CCSD(T)//ωB97X-D3(BJ) predicts that the gas-phase insertion HfI4 + SiHCl → Hf(SiHClI)I3 (remark: the same calculation in ωB97M-V missed its lab check on transition metals' reaction enthalpies; the bond is only partly broken in the product) has a heat of reaction ΔH at 298 K of -105.0 kJ mol⁻¹.
CCSD(T)//ωB97X-D3(BJ) gives the gas-phase oxidative addition of H2 to MoI4 to form MoH2I4 (remark: the same calculation in ωB97M-V missed its lab check on transition metals' reaction enthalpies) a heat of reaction ΔH at 298 K of 89.7 kJ mol⁻¹.
CCSD(T)//ωB97X-D3(BJ) predicts that the gas-phase reaction Ta(CH3)3ClI + HI → Ta(CH3)3I2 + HCl (remark: the same calculation in ωB97M-V missed its lab check on transition metals' reaction enthalpies) has a heat of reaction ΔH at 298 K of 15.2 kJ mol⁻¹.
r2SCAN-D4//ωB97X-D3(BJ) predicts that the gas-phase abstraction reaction between Ir(Me-amd)(CO)2 and hydrogen atoms producing Ir(CH3NC(CH2)NCH3)(CO)2 plus H2 (Me-amd: N,N'-dimethylacetamidinate) (remark: the same calculation in ωB97M-V missed its lab check on transition metals' reaction enthalpies) has a heat of reaction ΔH at 298 K of -54.0 kJ mol⁻¹.
r2SCAN-D4//ωB97X-D3(BJ) predicts that the gas-phase reaction Pt(CH2CHCH2)2 + HI → Pt(CH2CHCH2)I + CH3CHCH2 (remark: the same calculation in ωB97M-V missed its lab check on transition metals' reaction enthalpies) has a heat of reaction ΔH at 298 K of -53.1 kJ mol⁻¹.
PW6B95-D3(BJ)//ωB97X-D3(BJ) predicts that the gas-phase protolysis GaF3 + (CH3)3CNH2 → Ga((CH3)3CNH)F2 + HF has a heat of reaction ΔH at 298 K of 18.4 kJ mol⁻¹.
PBE0-D3(BJ)//ωB97X-D3(BJ) gives the gas-phase ligand exchange Ir(hfac)(CO)2 + SiH3N(CH3)2 → Ir(N(CH3)2)(CO)2 + SiH3OC(CF3)(CHC(CF3)(O)) (hfac: hexafluoroacetylacetonate) (remark: not checked against measurements) a heat of reaction ΔH at 298 K of 119.4 kJ mol⁻¹.
PBE0-D3(BJ)//ωB97X-D3(BJ) predicts that the gas-phase reaction SiH2I2 + HN(CH3)2 → SiH2IN(CH3)2 + HI has a heat of reaction ΔH at 298 K of 10.7 kJ mol⁻¹.
PBE0-D3(BJ)//ωB97X-D3(BJ) predicts that the gas-phase insertion SiCl(CH3)3 + GeH2 → CH3Si(CH3)2GeH2Cl has a heat of reaction ΔH at 298 K of -149.9 kJ mol⁻¹.
r2SCAN-D4//ωB97X-D3(BJ) predicts that the ligand redistribution Si(CH3)4(g) + GeH4(g) → SiH(CH3)3(g) + GeH3CH3(g) (remark: not checked against measurements) has a heat of reaction ΔH at 298 K of 20.2 kJ mol⁻¹.
r2SCAN-D4//ωB97X-D3(BJ) gives the gas-phase abstraction Cu(Me-amd) + H → Cu(CH3NC(CH2)NCH3) + H2 (Me-amd: N,N'-dimethylacetamidinate) (remark: the same calculation in ωB97M-V missed its lab check on transition metals' reaction enthalpies) a heat of reaction ΔH at 298 K of -50.7 kJ mol⁻¹.
PW6B95-D3(BJ)//ωB97X-D3(BJ) gives the gas-phase reaction Hf(CH3O)2(NH2)2 + NH3 → Hf(CH3O)(NH2)3 + CH3OH (remark: the same calculation in ωB97M-V missed its lab check on transition metals' reaction enthalpies) a heat of reaction ΔH at 298 K of 75.3 kJ mol⁻¹.
PBE0-D3(BJ)//ωB97X-D3(BJ) predicts that the addition reaction CrO2Cl2 + BCl3 → CrO(BCl2O)Cl3 in the gas phase (remark: not checked against measurements) has a heat of reaction ΔH at 298 K of 44.1 kJ mol⁻¹.
ωB97M-V//ωB97X-D3(BJ) predicts that the gas-phase reaction Ta(OH)3Cl2 + H2O → Ta(OH)4Cl + HCl (remark: this method missed its lab check on transition metals' reaction enthalpies) has a heat of reaction ΔH at 298 K of 8.3 kJ mol⁻¹, a reaction Gibbs free energy (T = 100 °C, p = 1 bar) of 11.9 kJ mol⁻¹, a reaction Gibbs free energy (T = 200 °C, p = 1 bar) of 12.4 kJ mol⁻¹, a reaction Gibbs free energy (T = 300 °C, p = 1 bar) of 12.8 kJ mol⁻¹ and a reaction Gibbs free energy (T = 400 °C, p = 1 bar) of 13.0 kJ mol⁻¹.
PBE0-D3(BJ)//ωB97X-D3(BJ) gives the gas-phase oxidative addition TaHCp2 + HI → TaH2Cp2I (remark: the same calculation in ωB97M-V missed its lab check on transition metals' reaction enthalpies; strong spin-orbit coupling is left out) a heat of reaction ΔH at 298 K of -218.3 kJ mol⁻¹.
PW6B95-D3(BJ)//ωB97X-D3(BJ) gives the gas-phase ligand exchange WO2Cl2 + GeH4 → WH(O)2Cl + GeH3Cl (remark: not checked against measurements) a heat of reaction ΔH at 298 K of 63.6 kJ mol⁻¹.
ωB97M-V//ωB97X-D3(BJ) predicts that the ligand redistribution SiH2I2(g) + SiH(CH3)3(g) → SiH3I(g) + SiI(CH3)3(g) (remark: not checked against measurements) has a heat of reaction ΔH at 298 K of -24.5 kJ mol⁻¹, a reaction Gibbs free energy (T = 100 °C, p = 1 bar) of -22.9 kJ mol⁻¹, a reaction Gibbs free energy (T = 200 °C, p = 1 bar) of -22.7 kJ mol⁻¹, a reaction Gibbs free energy (T = 300 °C, p = 1 bar) of -22.5 kJ mol⁻¹ and a reaction Gibbs free energy (T = 400 °C, p = 1 bar) of -22.4 kJ mol⁻¹.
r2SCAN-D4//ωB97X-D3(BJ) predicts that the gas-phase protolysis W(CH3O)2Cl3 + CH3OH → W(CH3O)3Cl2 + HCl (remark: the same calculation in ωB97M-V missed its lab check on transition metals' reaction enthalpies; strong spin-orbit coupling is left out) has a heat of reaction ΔH at 298 K of 6.4 kJ mol⁻¹.
PBE0-D3(BJ)//ωB97X-D3(BJ) predicts that the protonolysis channel of the gas-phase ReF6 + HN(CH3)2 reaction leading to Re(N(CH3)2)F5 + HF (remark: the same calculation in ωB97M-V missed its lab check on transition metals' reaction enthalpies; strong spin-orbit coupling is left out) has a heat of reaction ΔH at 298 K of -84.2 kJ mol⁻¹.
ωB97M-V//ωB97X-D3(BJ) gives the ligand redistribution Nb(CH3)2Cl3(g) + Al(CH3)3(g) → Nb(CH3)3Cl2(g) + Al(CH3)2Cl(g) (remark: not checked against measurements) a heat of reaction ΔH at 298 K of -25.5 kJ mol⁻¹, a reaction Gibbs free energy (T = 100 °C, p = 1 bar) of -27.0 kJ mol⁻¹, a reaction Gibbs free energy (T = 200 °C, p = 1 bar) of -27.0 kJ mol⁻¹, a reaction Gibbs free energy (T = 300 °C, p = 1 bar) of -27.0 kJ mol⁻¹ and a reaction Gibbs free energy (T = 400 °C, p = 1 bar) of -26.9 kJ mol⁻¹.
r2SCAN-D4//ωB97X-D3(BJ) gives the gas-phase ligand exchange MoO2Cl2 + GeH4 → MoH(O)2Cl + GeH3Cl (remark: not checked against measurements) a heat of reaction ΔH at 298 K of 74.9 kJ mol⁻¹.
r2SCAN-D4//ωB97X-D3(BJ) predicts that the gas-phase protolysis Ti(CH3O)I3 + CH3OH → Ti(CH3O)2I2 + HI (remark: the same calculation in ωB97M-V missed its lab check on transition metals' reaction enthalpies) has a heat of reaction ΔH at 298 K of -13.0 kJ mol⁻¹.
r2SCAN-D4//ωB97X-D3(BJ) predicts that the gas-phase insertion Ti(N(CH3)2)2Cl2 + SiF2 → Ti(N(CH3)2)2(SiClF2)Cl (remark: the same calculation in ωB97M-V missed its lab check on transition metals' reaction enthalpies) has a heat of reaction ΔH at 298 K of -86.7 kJ mol⁻¹.
CCSD(T)//ωB97X-D3(BJ) gives the gas-phase insertion Al(CH3CH(CH3)O)(CH3)2 + GeH2 → Al(CH3CH(CH3)O)(GeH2CH3)(CH3) a heat of reaction ΔH at 298 K of -172.8 kJ mol⁻¹.